## h-boron nitride, (V_{B} + Be_{B}) complex, at the measured lattice, charge -1, spin 1/2, about C1 symmetry, nucleus: B with 3 N at 1.39 to 1.44 Å, 1.41 Å from the atom with the most spin
HSE results
¹¹B nuclear quadrupole coupling eQV_zz/h: 3.68 MHz
quadrupole asymmetry parameter: 0.41
Voronoi spin population of the atom: 0.004 electrons
s-projected spin magnetization within the atom's PAW sphere: -0.002 electrons
Np↑ − Np↓ in the atom's PAW sphere: -0.007 electrons